Calculated properties

Crystal, Symmetry, System, Theory, Volume [Å3/atom]
CaTlSbCl6, P312, -, GGA-PBEsol, 32
Cd2HgZnSe4, Cm, +1.6% biaxial strain in the (001) plane, HSE, 28